Calculated properties

r2SCAN+rVV10, with faces that a learned potential relaxed and DFT didn't predicts that CsCuSnSe$_{3}$ (Cmcm) has an energy of formation of a 5 nm nanocrystal based on surface slabs optimised with an ML potential instead of DFT of -0.604 eV atom⁻¹.
r²SCAN predicts that ReNi$_{2}$ (Immm) has a K$_{0}$ of 298 GPa.
r²SCAN gives Cu5Au3Te (P4/nmm) a crystallographic density D$_{x}$ of 12.44 g/cm^3, an energy above the lowest-energy combination of other phases of 32 meV atom⁻¹, a cohesive energy per atom of 3.59 eV atom⁻¹ and a DOS at the Fermi level of 0.26 per eV per atom.
r²SCAN predicts that Y12ScMg45 (R-3m) has a cell volume per atom of 24.9 Å³/atom.
r²SCAN gives ScZrC (Imma) a crystallographic density D$_{x}$ of 4.71 g/cm^3, an energy above the lowest-energy combination of other phases of 50 meV atom⁻¹, a cohesive energy per atom of 6.42 eV atom⁻¹ and a DOS at the Fermi level of 0.66 per eV per atom.
r²SCAN gives Ag16Hg7RhSi8O32 (Cmm2) a cell volume per atom of 14.1 Å³/atom.
r²SCAN gives Hf$_{2}$Ta$_{2}$Ni$_{4}$ZnSn$_{3}$ (P$\bar{4}$2m) a shear modulus of elasticity of 87 GPa and a Young's modulus of elasticity of 218 GPa.
the study of a defect (r2SCAN+rVV10, against HSE06's band edges) predicts that a H interstitial in Mg$_{2}$BePCl$_{3}$ (P$\bar{3}$m1) has a ΔH$_{f}$ of the defect at E$_{F}$ = E$_{VBM}$ + E$_{g}$/2 in its most favorable growth limit of 2.15 eV.
r2SCAN+rVV10 predicts that W$_{3}$TeS$_{5}$ (P$\bar{6}$2m) has a magnetic moment per atom of 0.00 μ_B/atom.
LDA gives CaHf$_{7}$C$_{4}$N$_{4}$ (R3m) a cell volume per atom of 11.8 Å³/atom.
r2SCAN+U predicts that Ti11RuO24 (C222) has an E$_{f}$ of -3.10 eV atom⁻¹.
HSE06 (on a learned potential's structures, which DFT didn't relax again where its forces were small, with any size correction from that potential's own relaxations, and in HSE06's lattice) predicts that ordered Mg$_{0.75}$Zn$_{0.25}$O (Pm$\bar{3}$m) (ion: H, by: interstitial, directions: 1) has an E$_{m}$ (H_i, lowest-barrier path, HSE06) of 0.35 eV.
r2SCAN+rVV10 gives Zr$_{3}$C$_{2}$ (P$\bar{3}$m1) a K$_{0}$ of 150 GPa.
r²SCAN predicts that Hf$_{3}$Sn$_{7}$O$_{20}$(110) surface (Cmmm) has a specific surface energy of 1.47 J m-2.
r²SCAN gives wolframite-type GaTaO4 (P2/c) a magnetic moment per atom of 0.00 μ_B/atom.
r²SCAN gives Ta3Fe2Ru2 (I4/mmm) a cell volume per atom of 14.8 Å³/atom.